Simulation summary

Crystal; Symmetry; Functional; Remark; Transverse wave speed cT in a polycrystalline solid [km/s]; Elastic Debye temperature θD [K]
GaAl₄N₅; I4̄; PBEsol; -; 5.476; 823.0
TlInPbBr2I2; Cm; PET-MAD-S 1.6 (machine-learned potential); -; 0.993; 97.63
Tl3PS3; R3m; PBEsol; doubtful: two programs disagree under PBEsol; 0.655; 76.02
Li₂CdSnTe₃Se; Cm; MACE-MPA-0 (machine-learned potential); -; 1.510; 158.8
Ba₂CuAuO₄; C2/m; PBEsol; -; 1.857; 242.8
Fe₂Rh₆Al₃Ga; I4mm; PET-OMat-S (machine-learned potential); -; 3.079; 429.0
LiInSnTe₃Se; P1; PBEsol; -; 1.524; 159.4
Ir2Pt; Immm; r2SCAN; -; 2.777; 377.0